DFT results

1. bare W(110) versus amorphous Si3N4 with 4.3 NH2 and 4.3 NH per nm², initial uptake of HfI4 after the inhibitor (dimethylamino)trimethylsilane (100 Pa; a full layer wherever it stays), precursor at 10 Pa: transition-state theory on r2SCAN+rVV10 (no better than guessing on published processes) (remark: this method missed its lab check on sticking probabilities; first steps on ideal surfaces, not a film's selectivity; one patch of a glass that a learned potential made; the slab has a lower form; this approach missed its lab check on selectivity; uptake on Si3N4 may be too high; uptake on W(110) is rough) log10 of the uptake selectivity for W(110) over Si3N4 (ratio of rates) at 150 °C -2.2, log10 of the uptake selectivity for W(110) over Si3N4 (ratio of rates) at 250 °C -2.7, log10 of the uptake selectivity for W(110) over Si3N4 (ratio of rates) at 350 °C -3.0